Relaxed structures from a DFT study of Ag on Cd's site at the I2 stacking fault on (0001) in CdSe (P63mc)

They can include metastable forms, forms that only their symmetry keeps from distorting, and reference structures, such as a clean host or a free molecule. Many lattices were held, and may come from another functional. Learned potentials proposed many of the starting structures, and made any amorphous part.

A periodic cell with the fault and a point defect at one site (1 Ag, 95 Cd and 96 Se atoms, charge -1), relaxed in r2SCAN:
192
Lattice="13.0401 -7.5287 0 0 15.0574 0 -2.1733 -1.2548 28.355" pbc="T T T"
Ag -0.001 -0.001 0.03
Cd 8.693 -0.001 0.009
Cd 4.347 7.527 0.009
Se 6.514 -3.764 2.664
Se 10.86 -3.776 2.659
Se -0.002 -0.001 2.671
Se 4.338 0.007 2.659
Se 8.691 -0.001 2.675
Se 2.174 3.754 2.659
Se 6.521 3.765 2.663
Se 10.875 3.765 2.659
Se -0.003 7.523 2.664
Se 4.344 7.527 2.675
Se 8.698 7.536 2.658
Se 2.16 11.293 2.659
Cd 10.9 -6.296 3.538
Cd 4.331 -2.504 3.516
Cd 8.698 -2.52 3.528
Cd 2.136 1.233 3.538
Cd 6.507 1.252 3.528
Cd 10.867 1.264 3.529
Cd -0.003 5.003 3.516
Cd 4.337 5.009 3.528
Cd 8.704 5.026 3.515
Cd 2.166 8.792 3.528
Cd 6.528 8.779 3.529
Cd -0.002 12.588 3.538
Se 10.856 -6.271 6.22
Se 4.342 -2.51 6.197
Se 8.689 -2.511 6.204
Se 2.177 1.258 6.22
Se 6.516 1.254 6.204
Se 10.863 1.254 6.204
Se -0.004 5.017 6.197
Se 4.343 5.018 6.204
Se 8.69 5.018 6.196
Se 2.169 8.782 6.204
Se 6.517 8.782 6.204
Se -0.004 12.538 6.22
Cd 6.513 -3.764 7.072
Cd 10.865 -3.763 7.08
Cd -0.004 -0.001 7.065
Cd 4.344 -0.004 7.08
Cd 8.689 -0.002 7.071
Cd 2.168 3.765 7.079
Cd 6.519 3.764 7.072
Cd 10.86 3.764 7.079
Cd -0.004 7.524 7.071
Cd 4.343 7.527 7.072
Cd 8.689 7.524 7.08
Cd 2.173 11.292 7.08
Se 6.518 -3.764 9.745
Se -0.002 0 9.744
Se 8.691 0 9.745
Se 6.518 3.765 9.745
Se -0.002 7.529 9.745
Se 4.344 7.529 9.745
Se 10.865 -3.761 9.752
Se 4.347 -0.002 9.752
Se 2.171 3.768 9.752
Se 10.862 3.764 9.752
Se 8.69 7.527 9.752
Se 2.174 11.292 9.752
Cd 10.866 -6.274 10.619
Cd 4.347 -2.51 10.627
Cd 8.69 -2.508 10.622
Cd 2.17 1.254 10.618
Cd 6.519 1.256 10.622
Cd 10.864 1.254 10.621
Cd -0.002 5.022 10.626
Cd 4.346 5.02 10.622
Cd 8.689 5.018 10.626
Cd 2.171 8.782 10.622
Cd 6.517 8.784 10.621
Cd -0.002 12.55 10.619
Se 10.867 -6.271 13.287
Se 4.348 -2.508 13.293
Se 8.693 -2.507 13.289
Se 2.173 1.257 13.286
Se 6.522 1.258 13.289
Se 10.868 1.256 13.288
Se 0.001 5.022 13.293
Se 4.348 5.022 13.289
Se 8.693 5.02 13.292
Se 2.174 8.784 13.289
Se 6.52 8.786 13.288
Se 0.001 12.549 13.287
Cd 8.695 -5.017 14.173
Cd 2.173 -1.252 14.172
Cd 6.521 -1.251 14.175
Cd 10.866 -1.252 14.172
Cd 0.001 2.511 14.173
Cd 4.346 2.511 14.17
Cd 8.695 2.51 14.175
Cd 2.176 6.275 14.175
Cd 6.52 6.278 14.175
Cd 10.868 6.277 14.169
Cd 0.001 10.041 14.172
Cd 4.347 10.039 14.173
Se 8.696 -5.017 16.835
Se 2.177 -1.252 16.834
Se 6.523 -1.252 16.837
Se 10.869 -1.251 16.834
Se 0.003 2.512 16.835
Se 4.349 2.511 16.833
Se 8.697 2.511 16.837
Se 2.177 6.276 16.837
Se 6.522 6.277 16.837
Se 10.869 6.276 16.831
Se 0.002 10.04 16.835
Se 4.35 10.04 16.834
Cd 6.523 -3.762 17.729
Cd 10.869 -3.761 17.726
Cd 0.002 0.002 17.728
Cd 4.349 0.003 17.73
Cd 8.697 0.002 17.732
Cd 2.177 3.766 17.73
Cd 6.522 3.766 17.725
Cd 10.87 3.769 17.729
Cd 0.003 7.531 17.729
Cd 4.349 7.532 17.733
Cd 8.698 7.53 17.73
Cd 2.177 11.295 17.725
Se 6.522 -3.762 20.388
Se 10.87 -3.761 20.384
Se 0.001 0.001 20.384
Se 4.351 0.004 20.388
Se 8.698 0.001 20.39
Se 2.179 3.766 20.389
Se 6.522 3.766 20.384
Se 10.87 3.769 20.386
Se 0.003 7.529 20.388
Se 4.35 7.533 20.391
Se 8.7 7.53 20.386
Se 2.178 11.294 20.383
Cd 8.698 -5.018 21.28
Cd 2.175 -1.253 21.279
Cd 6.524 -1.253 21.284
Cd 10.871 -1.255 21.29
Cd 0.002 2.511 21.279
Cd 4.352 2.513 21.289
Cd 8.697 2.514 21.28
Cd 2.177 6.276 21.284
Cd 6.526 6.276 21.281
Cd 10.871 6.277 21.303
Cd 0.003 10.041 21.28
Cd 4.349 10.042 21.289
Se 8.697 -5.019 23.932
Se 2.173 -1.256 23.93
Se 6.522 -1.255 23.939
Se 10.869 -1.255 23.944
Se -0.001 2.509 23.93
Se 4.349 2.511 23.944
Se 8.694 2.513 23.931
Se 2.174 6.275 23.938
Se 6.524 6.273 23.932
Se 10.869 6.275 23.942
Se 0.002 10.041 23.931
Se 4.347 10.04 23.944
Cd 6.529 -3.767 24.829
Cd 10.869 -3.77 24.839
Cd 4.342 -0.005 24.827
Cd 8.694 0.009 24.828
Cd 2.167 3.762 24.827
Cd 6.526 3.767 24.84
Cd 0.002 7.538 24.829
Cd 4.355 7.525 24.827
Cd 2.17 11.297 24.839
Cd 0.003 0.001 24.865
Cd 10.868 3.765 24.863
Cd 8.695 7.53 24.864
Se 6.514 -3.759 27.486
Se 10.866 -3.776 27.494
Se -0.021 -0.013 27.483
Se 4.353 -0.001 27.484
Se 8.689 -0.007 27.485
Se 2.176 3.77 27.484
Se 6.527 3.769 27.494
Se 10.866 3.787 27.482
Se 0.003 7.521 27.486
Se 4.338 7.529 27.484
Se 8.713 7.517 27.483
Se 2.163 11.298 27.493
Cd 8.682 -5.067 28.334
Cd 10.866 -1.264 28.347
Cd 2.137 -1.224 28.334
Cd 0.009 2.461 28.334
Cd 4.352 2.512 28.346
Cd 8.738 2.524 28.334
Cd 6.555 6.306 28.333
Cd 4.337 10.042 28.347
Cd -0.047 10.052 28.334
